Simulation summary

Within DFT-PBE, Ta2Nb3N5 (Amm2) is found to have a formation energy from the elements of -1.2 eV atom⁻¹.
Within DFT-PBE, the (1 1 0) face of chromium zirconium nitride (CrZrN2) (P4/mmm) (8.8 Å film) is found to have an average DOS within approximately ±0.2 eV of the Fermi level of 0.331 states/eV per atom, a spin polarisation of the electronic states near the Fermi level of 31.99 % and a max. atomic spin moment ms of 2.799 μB.
Within DFT-PBE, full-Heusler Ni2MnSn (1 1 0) (4.3 Å film) is found to have a workfunction of 4.3 eV.
GeSb2Se4 (R3m) was studied in DFT-PBE (remark: doubtful: the gap is so narrow that the bands may be inverted), where its directional harmonic mean hole mass ⟨1/mh*⟩⁻¹ equals 0.139 m_e.